First-principles data

compound	space group	functional	theoretical absorption onset energy minus bandgap [eV]	photon energy at which the direct absorption coefficient reaches 10 μm⁻¹ [eV]	589 nm absorption coefficient due to k-conserving transitions [per μm]	theoretical maximum power conversion efficiency of a 0.5 μm thick solar cell from direct absorption [%]
Fe3V2Sb(PO4)6	R3, #146	r2SCAN+U shifted to the HSE06 gap	0.02	1.94	4.8	20.2
AuS2Br2	P-1, #2	r2SCAN+rVV10 shifted to the HSE06 gap	0.08	1.43	21	30.7
PdF2	P2_1/c, #14	r2SCAN+rVV10 shifted to the HSE06 gap	0.13	2.92	0.00	7.5
La6FeGe2S14	P3, #143	r2SCAN shifted to the HSE06 gap	0.79	4.06	0.00	2.4